Calculated properties

BEEF-vdW on rev-vdW-DF2 geometries gives an ordered monolayer of the alkyne C20H38 (R-C≡CH → RCC* + ½ H2, R = octadecyl) on bare Pt(111) (4.28 molecules per nm², 2 per cell) (remark: this kind of calculation missed its lab check; such changes were mostly too negative; includes a rearrangement of the surface) a change in work function after coating (Δφ) of -2.02 eV.
hybrid DFT (HSE06) predicts that the point defect Ca_Ce in ceria (CeO2) (remark: r2SCAN misplaces the host's 4f levels; the host's gap may be too narrow) has a (2+/+) level relative to the valence band maximum of 0.39 eV, a (2+/+) level's depth below the conduction band minimum of 3.24 eV, a (+/2-) level relative to the valence band maximum of 1.30 eV and a (+/2-) level's depth below the conduction band minimum of 2.32 eV.